Calculated properties

Compound, Space group, Case, Theory, Result
tungsten telluride (WTe2), "P-6m2, no. 187", "2D sheet, 3 layers", TASK, hole mass (harmonic mean over directions) 0.370 m_e
Ti5Se8, "C2/m, no. 12", "neutral B at an interstitial site (B_i), 26-atom cell, Se-rich", r2SCAN, formation energy 2.48 eV